Computed values

formula & space group & system & functional & remark & ionization energy [eV] \\
\hline
Sn$_2$HfS$_2$Se$_4$ & - & neutral S vacancy in a sheet, 27 atoms per supercell & r2SCAN & doubtful & 5.94 \\
BaSiF$_6$ (110) & Fm$\bar{3}$m & film 6.0 angstroms in thickness & HSE06 & - & 9.46 \\
AgCoF4 & Cmmm & (010) surface, 7.2 Å film & r2SCAN & not the ground state & 7.46 \\
tungsten tin sulfide (W$_4$SnS$_{10}$) & Cm & atomically thin sheet, 2-layer slab & HSE06+D3(BJ) & doubtful & 5.75 \\
ordered LiTe$_{0.5}$S$_{1.5}$ (001) & P2$_1$/c & film 7.7 angstroms in thickness & SG4 & - & 5.44 \\
Pb$_3$Mg$_2$S$_3$Se$_2$ (11$\bar{2}$0) & R$\bar{3}$m & film 4.0 angstroms in thickness & PBEsol & - & 5.33 \\
Ag$_2$GeTe$_3$ (010) & Cmc2$_1$ & film 3.8 angstroms in thickness & PBEsol+D3(BJ) & - & 4.99 \\
SnMgGe$_2$O$_6$ (001) & C2/c & film 8.0 angstroms in thickness & r2SCAN & - & 6.46 \\
Ca3SnSe4 & - & (110) film, about 12 Å thick ({100} on the underlying cubic axes), with Zn for the outermost Ca & PBEsol & - & 5.16 \\
copper chromium sulfide (Cu$_2$CrS$_4$) & - & neutral Cu vacancy in a sheet, 28 atoms per supercell & r2SCAN & - & 5.69 \\
ordered Hf$_{0.4}$Zr$_{0.6}$S$_{1.4}$Se$_{0.6}$ & - & vanadium-on-Hf substitution (next to 2 S and 4 Se) in a sheet, 1/4 substitution & TASK & - & 6.29 \\
zirconium titanium tin selenide (ZrTi$_2$Sn$_2$Se$_{10}$) & - & atomically thin sheet & LDA & - & 5.84 \\
Pt$_3$Ti$_3$Ge$_2$Si (100) & Imm2 & film 4.2 angstroms in thickness & HSE06 & - & 4.31 \\
KHSe$_3$ (001) & P$\bar{1}$ & film 18.9 angstroms in thickness & r2SCAN & - & 5.04 \\
Sn$_4$TiS$_8$Se$_2$ & C2/m & atomically thin sheet, 2-layer slab & TM & - & 6.13 \\
orthorhombic perovskite HfBaS$_3$ (001) & - & film 6.9 angstroms in thickness & r2SCAN & doubtful: the cells may differ in a second way, such as a distortion that only some of them made, so their differences needn't come from the stated change & 6.24 \\